{"compound": "F₂ adsorbate on Si–CH₃-functionalized α-cristobalite SiO₂(101) (Si–CH₃: 4.9 nm⁻²)", "system": "coverage 0.61 per nm², reacted: split into CH3F (with CH3 from the surface, unbound) and F (on Si), 1 F-F bond opened", "method": "r2SCAN+rVV10", "remark": "not checked against measurements; other products may be lower", "reactive adsorption energy relative to the gas-phase molecule (negative = exothermic) [eV]": -6.41}
{"compound": "H₃O⁺-assisted hydrolysis of Si(OSiH₃)₂(OH)–CH₃ (a cluster mimicking low-k organosilica) at the Si–C bond in water", "system": "3 further explicit waters, etchant at 1 mol/L, dissociative path", "method": "ωB97M-V/SMD//B3LYP-D4", "remark": "this method missed its lab check; probably too high, as the hydronium must stay beside the bond", "reactant complex (RC) electronic energy relative to infinitely separated reactants [kJ/mol]": -37.1, "electronic energy of the first transition state relative to the separated reactants (Si-C breaks and 3 H transfers) [kJ/mol]": 133.9, "electronic energy of the first intermediate relative to the separated reactants (with the bond broken and nothing in its place) [kJ/mol]": 121.4, "electronic energy of the second transition state relative to the separated reactants (Si-C forms and H transfer) [kJ/mol]": 132.1, "electronic energy of the second intermediate relative to the separated reactants (with the bond whole) [kJ/mol]": 124.8, "electronic energy of the product complex relative to the isolated reactants [kJ/mol]": -105.3}
{"compound": "interstitial oxygen near the interface between amorphous SiO₂ and the underlying amorphous InGaZnO₄", "system": "6.2 Å into the amorphous InGaZnO4 from interface 2, bonded to 1 In + 1 O + 1 Zn at charge +2, bonded to 2 Ga + 1 In + 1 Zn at charge -2", "method": "HISS", "remark": "one site in one model; a metastable level in HSE06; the defect moves or rebonds away from this site; the same calculation in HSE06 missed its lab check", "defect level (+1/0) above EV of a-InGaZnO₄ [eV]": 1.57}
{"compound": "initially adsorbate-free W(110) slab with Cl added at an areal density of 10.6 nm⁻²", "system": "recoil ejection of Cl from the surface, kick along the outward normal to the Cl atom, which has 1 Cl-W bond to the surface and is outermost, 0.85 nm² cell at 0 K", "method": "r2SCAN molecular dynamics", "remark": "not checked against measurements; the fragment may still share charge with the slab where its flight was stopped", "estimated outward kinetic energy Ek retained by the chlorine atom after ejection by a recoil of 3.765 eV [eV]": 0.17}
{"compound": "bare α-Al2O3(0001)", "system": "reaction Al(CH3COO)2* + CH3COOH(g) → Al(CH3COO)3* + H* (on O) at a top Al atom (originally bonded to 3 O), 1.37 nm² cell", "method": "HSE06-D3(BJ)//r2SCAN+rVV10", "remark": "not checked against measurements; a state may be metastable", "reaction energy of the ligand's uptake [eV]": -2.40}
{"compound": "monoclinic HfO2", "space_group": "P21/c", "system": "C on O's site next to Si on Hf's site, charge +3, spin 1/2, on the O site with 3 Hf at a mean 2.08 Å, about C1 symmetry, nucleus: O with 1 C at 1.38 Å and 2 Hf at 2.12 to 2.19 Å, 1.38 Å from the atom with the most spin", "method": "HSE06 hybrid DFT", "¹⁷O A_iso [MHz]": -15.0, "¹⁷O axial hyperfine parameter b with A∥ = a + 2b [MHz]": -13.8, "nuclear quadrupole coupling constant of ¹⁷O [MHz]": -7.65, "asymmetry parameter η": 0.76, "spin-up minus spin-down electron count in the atom's Voronoi cell [electrons]": 0.082, "PAW-sphere s spin population of the atom [electrons]": 0.002}
{"compound": "MoSi₂ (molybdenum disilicide)", "space_group": "I4/mmm, #139", "system": "off-center S_Mo", "method": "PBEsol + defect scattering theory", "remark": "not checked against measurements; only the initial slope, as a whole at.% may add far less", "orientationally averaged specific residual resistivity (dilute limit) [μΩ cm per at.%]": 169}
{"compound": "Ti(OMe)4 adsorbed on bare CoSi2(111), ending in a Si-Co-Si trilayer", "system": "coverage 0.91 per nm², intact", "method": "vdW-DF2", "shortest adsorbate–surface Ti–Co distance [angstrom]": 2.58}
{"compound": "reaction Ru(chd)* → Ru* + chd* on Ru(10-15)", "system": "chd: 1,3-cyclohexadiene", "method": "optB88-vdW//rev-vdW-DF2", "remark": "this method puts whole depositions too far uphill", "surface reaction energy ΔE, each adsorbate in its own cell [eV]": -0.05}
{"compound": "CH₂CC on Ir(211)", "method": "rev-vdW-DF2", "remark": "this method missed its lab check", "formation energy relative to CH₄(g) and H₂(g) [eV]": 2.34}
{"compound": "substrate-free Hf₀.₅Zr₀.₅O₂ film with a thickness of 2 cation layers, cut parallel to the (100) plane of the polar Pca21 crystal", "system": "polar axis c, Hf and Zr in alternate planes, with 2 × (O replaced by 2 F) on each face per 26 Å² cell", "method": "HSE06 on r2SCAN+rVV10 geometries", "remark": "not checked against measurements; rough, as the bare film leaves this phase", "oxygen-to-fluorine substitution energy of the bare film per O replaced by 2 F (reactant HF, byproduct H₂O, negative if favorable) [eV]": -1.866}
{"compound": "a 3-atom Ru cluster on 4H-SiC(0001), with one H on each top Si atom", "system": "lowest form found, including any reaction with the surface", "method": "DFT (PBEsol)", "remark": "the same calculation in r2SCAN+rVV10 missed its lab check; it reacts with the surface, and a lower structure may well be missing", "binding energy per atom relative to isolated adatoms (positive = bound) [eV]": 1.37, "energy per atom relative to the bulk metal [eV]": 2.21, "mean adsorption energy per atom relative to free atoms (positive = exothermic) [eV]": 5.56}
{"compound": "dimer-reconstructed Si(100)-(2×1) surface with each dimer atom capped by one H", "system": "etch step Cl2(g) → Cl (held as an anion, near the surface but with no covalent bond to it) + Cl (on a further Si and a further Si), with the surface's Si-Si parted (the first reaction of Cl2 near the Si-Si back bond of (*Si)2SiCl2; once the site has reacted with 1 HCl), 1.18 nm² cell", "method": "RPBE//r2SCAN+rVV10", "remark": "r2SCAN+rVV10 missed its lab check on barriers; a lower path may exist; another bond may react more easily", "reaction barrier with respect to the adsorbed reactant [eV]": 0.63, "energy of the transition state relative to the isolated reactants [eV]": 0.78, "barrier height for the reverse reaction [eV]": 1.03, "overall activation energy, taken as the largest climb from any state to a later one [eV]": 0.78}
{"compound": "gas-phase reaction Nb(OtBu)5 + H2O → Nb(OH)(OtBu)4 + tBuOH", "method": "PBE0-D3(BJ)", "remark": "not checked against measurements; the saddle lies below the separated products; the reactants first form a complex; the barrier from the reactants' complex may be much higher", "one-step barrier height in enthalpy at 298 K with respect to the free reactants [kJ/mol]": -20.3, "S(TS) − ΣS(separated reactants) at 298 K and 1 bar, one step [J/(mol K)]": -175}
{"compound": "the reaction H2O* → OH* + H* on Mo(111)", "method": "r2SCAN+rVV10//rev-vdW-DF2", "remark": "not checked against measurements", "surface reaction energy ΔE, each adsorbate in its own cell [eV]": -1.20}
{"compound": "the reaction Al(N(CH3)2)I2* → AlI2* + N(CH3)2* on Al-terminated Al3Ti(110)", "method": "optB88-vdW//rev-vdW-DF2", "remark": "the same calculation in rev-vdW-DF2 missed its lab check", "reaction barrier measured from the adsorbed reactant [eV]": 0.85, "Ea,app (from the gas-phase reactant) [eV]": -1.85}
{"compound": "substrate-free ZrO₂ film with a thickness of 4 cation layers, cut parallel to the (100) plane of the polar Pca21 crystal", "system": "polar axis c, with 2 × (O replaced by 2 F) on each face per 26 Å² cell", "method": "HSE06 on r2SCAN+rVV10 geometries", "remark": "not checked against measurements; the k-mesh can miss a band edge", "ionization energy averaged over both surfaces [eV]": 10.45, "depth of the conduction band minimum below the vacuum level, averaged over both faces [eV]": 4.67, "calculated E_gap (counting any surface states) [eV]": 5.8}
{"compound": "amorphous mixed oxide of indium, gallium and zinc in the atomic proportions 2:3:1", "system": "O atom (bonded to 1 In and 2 Ga; 2.20 Å from the defect) at an O vacancy holding one H (charge +1; as H on metal; the missing O was bonded to 1 In, 2 Ga and 1 Zn; nearest metals Ga at 2.0 Å, Ga at 2.2 Å, Zn at 2.2 Å, In at 2.6 Å and Ga at 2.9 Å)", "method": "HSE06 on r2SCAN geometries", "remark": "such values missed their lab check; a learned potential made the glass; includes a lasting rearrangement of the glass", "oxygen-17 quadrupolar coupling C_Q [MHz]": 6.35}
{"compound": "Sc-doped 180° (010) domain wall (Sc on the Hf site) in the polar orthorhombic Pca2_1 phase of Hf₀.₅Zr₀.₅O₂", "system": "with the tetragonal pattern reversed and the polar layers in register, which is locally Pbca, cations ordered in planes that alternate along c, charge -1, defect at (0, 0, 0) of the non-polar parent's cell, one defect per 53 Å² of wall", "method": "LDA on r2SCAN+rVV10 geometries", "remark": "not checked against measurements; uncorrected for its images' field, which can attract the wall", "Eb to the domain wall (positive if attractive) [eV]": 0.015, "abs(ΔE) between the two domains [eV]": 0.002}
{"compound": "amorphous mixed oxide of indium, gallium and zinc in the atomic proportions 1:1:4", "system": "Zn atom (neighbours O at 1.94, 1.97 and 2.00 Å; nearest metal Zn at 2.95 Å; 1.91 Å from the defect) with the most spin in its sphere at an O vacancy (charge +1; the missing O was bonded to 4 Zn; nearest metals Zn at 1.8 Å, Zn at 1.9 Å, Zn at 2.0 Å, Zn at 3.0 Å and Zn at 3.3 Å)", "method": "LAK on r2SCAN geometries", "remark": "a learned potential made the glass; it may ionize in a larger cell; this form is never the stable one in HSE06", "integrated s spin density within the atom's PAW sphere [electrons]": 0.099, "α minus β p-electron population in the atom's PAW sphere [electrons]": 0.061, "d-projected spin population within the atomic PAW sphere [electrons]": -0.011}
{"compound": "electron-attachment-induced fragmentation of vapor-phase WF₂Cl₄ into WFCl₄⁻ and neutral F", "method": "ωB97M-V//ωB97X-D3(BJ)", "remark": "not checked against measurements; far from the other functionals", "0 K thermochemical limit for the reaction [eV]": 0.37}
{"compound": "amorphous Si₃N₄, surface groups: 4.3 NH₂/nm² + 4.3 NH/nm²", "system": "reaction [C4H10N]H* + RuO4 → [C4H10N]ORuO2(OH)* at a full inhibitor layer of butylamine (bound by BuNH2 → C4H11N*; 1.7 per nm²), 1.16 nm² cell, gas at 10 Pa", "method": "transition-state theory on optB88-vdW//r2SCAN+rVV10", "remark": "not checked against measurements; its edge-sharing tetrahedra may be unusually reactive; its electronic state is in doubt; one patch of a glass that a learned potential made; the slab has a lower form; with estimated vibrations", "log10(k_rev/s⁻¹) at 250 °C": -3.0, "log10 of the reactive uptake coefficient at 250 °C": -1.0}
{"compound": "amorphous gallium zinc oxide with an atomic Ga:Zn ratio of 1:2", "system": "Zn atom (neighbours O at 1.94, 1.96, 1.98, 2.11 and 2.44 Å; nearest metal Zn at 2.69 Å; 4.85 Å from the defect) at an O vacancy (charge +1; the missing O was bonded to 1 Ga and 2 Zn; nearest metals Zn at 1.4 Å, Ga at 1.8 Å, Zn at 3.0 Å, Zn at 3.3 Å and Ga at 3.4 Å)", "method": "LAK on r2SCAN geometries", "remark": "not checked against measurements; a learned potential made the glass; the isotropic part lacks core polarization; this form is never the stable one in HSE06", "Fermi contact term a_iso for ⁶⁷Zn [MHz]": 13.1, "zinc-67 principal hyperfine parameter A of smallest magnitude [MHz]": 12.1, "intermediate-magnitude principal value of the ⁶⁷Zn hyperfine tensor [MHz]": 12.4, "⁶⁷Zn hyperfine principal value (largest in magnitude) [MHz]": 14.8}
{"compound": "InGaZnO₄ (amorphous)", "system": "In atom (bonded to 5 O; to 6 O without the defect; 3.43 Å from the defect) (the higher in coupling of 2 such) at interstitial H (charge -1; as a hydroxyl; nearest metals Zn at 2.4 Å, Zn at 2.4 Å, Zn at 2.4 Å, Zn at 2.9 Å and Zn at 3.0 Å)", "method": "r2SCAN meta-GGA", "remark": "such values missed their lab check, which had only other elements; a learned potential made the glass; metals trap two of the electrons, and in HSE06 such forms are almost never as stable as charge +1; includes a lasting rearrangement of the glass", "¹¹⁵In quadrupolar coupling constant C_Q [MHz]": 272, "electric field gradient asymmetry parameter": 0.27}
{"compound": "B2 nickel monoaluminide", "system": "In_Al center", "method": "RPBE", "remark": "not checked against measurements", "principal value of the isotropic elastic dipole tensor, P (positive = expansive) [eV]": 7.4}
{"compound": "rutile TiO2", "space_group": "P42/mnm", "system": "B on O's site", "method": "r2SCAN meta-GGA", "no. of unpaired e⁻ (charge +5)": 0.0, "no. of unpaired e⁻ (charge +4)": 1}
{"compound": "Ru interstitial in a-GeSe₂", "system": "mean over cells' lowest sites", "method": "r2SCAN+rVV10 on r2SCAN geometries", "remark": "not checked against measurements; a learned potential made the glass; the guest binds to a flaw of the glass in some cells; an electronic state is unsure", "E(+1/0) - E_VBM [eV]": 0.22, "E(0/-1) - E_VBM [eV]": 0.97}
{"compound": "Si–N bond cleavage in Si(OSiH₃)(NH₂)₂-NHSiH₃ (silicon oxynitride cluster model) by H2O in aqueous solution", "system": "3 further explicit waters, in pure water, associative path", "method": "ωB97M-V/SMD//B3LYP-D4", "remark": "this method missed its lab check; ωB97M-V's Si-N barriers are far below those from measured etch rates", "ΔG‡ component at 25 °C from the electronic energy in vacuum [kJ/mol]": 34.1, "continuum solvation term of the activation Gibbs energy ΔG‡ at 25 °C [kJ/mol]": -0.7, "ΔZPE‡ at 25 °C [kJ/mol]": 3.1, "ΔH‡_thermal (25 °C, excl. ZPE) [kJ/mol]": -1.5, "−TΔ‡S (25 °C) [kJ/mol]": 48.7}
{"compound": "InP (indium(III) phosphide)", "system": "As_P center, neutral, 1e20 defects/cm³", "method": "PBEsol (partly with r2SCAN force constants) + T-matrix and Boltzmann transport", "remark": "the same calculation in r2SCAN missed its lab check", "phonon thermal conductivity at 200 K [W/(m·K)]": 52.6, "phonon thermal conductivity at 400 K [W/(m·K)]": 25.1, "phonon thermal conductivity at 600 K [W/(m·K)]": 15.3}
{"compound": "rutile TiO2 with 1 Si for Ti in 8 formula units", "system": "(001) film at 0% biaxial strain, space group C2/m, the ideal rutile cell's axes a ≤ b", "method": "DFT-LDA", "remark": "the same calculation in r2SCAN+rVV10 missed its lab check; r2SCAN+rVV10 missed a lab check of how strain shifts anatase's soft mode; undoped rutile TiO2 comes out much too soft", "soft phonon frequency for polarization along a [cm-1]": 160, "soft-mode frequency (E ∥ b) [cm-1]": 160, "wavenumber of the soft transverse optical phonon polarised along c [cm-1]": 124, "proportion of the ionic dielectric response along a arising from the soft phonon": 0.29, "soft-mode fraction of the ionic dielectric constant along b": 0.29, "fractional soft-mode contribution to ε_ion along c": 0.40}
{"compound": "t-Hf₀.₅Zr₀.₅O₂ (space group P42/nmc) co-doped with 12.5% Al and 6.25% Ti on cation sites plus 3.12% compensating V_O per O site", "system": "stress-free, one quasi-random Hf13Zr13Al4Ti2O62 cell", "method": "r2SCAN+rVV10", "remark": "not checked against measurements", "smallest pseudocubic lattice constant [angstrom]": 5.024, "intermediate pseudo-cubic cell parameter [angstrom]": 5.036, "maximum pseudocubic lattice parameter [angstrom]": 5.190}
{"compound": "rock salt Ga0.75Sc0.25N with Y on 12.5% of the cation sites", "system": "stress-free, one quasi-random Ga30Sc12Y6N48 cell", "method": "HSE06 on r2SCAN+rVV10 geometries", "remark": "the same calculation in r2SCAN+rVV10 missed its lab check", "relative energy (wurtzite phase = 0) [meV per formula unit]": 407.3}